Computed values

Li3Sc intermetallic (space group Pm-3m) | PET-OMat-S (machine-learned potential) (remark: doubtful: the cell and its end members may not have kept one structure) | ΔE_mix vs. Fm-3m Sc and Fm-3m Li: 236.2 meV/atom
LiSc intermetallic (space group P4/mmm) | GGA-PBE (remark: doubtful: the cell and its end members may not have kept one structure) | ΔE_mix vs. Fm-3m Sc and Fm-3m Li: 230.8 meV/atom